Within r²SCAN+rVV10, a (0001)-oriented surface of tin sesquiselenide (Sn₂Se₃) in R-3m, #166 (slab: large) is found to have an adsorption energy of O by the try's functional of 1.86 eV, an adsorption energy of OOH by the try's functional of 5.14 eV and an adsorption energy of O less that of OOH by the try's functional of -3.28 eV.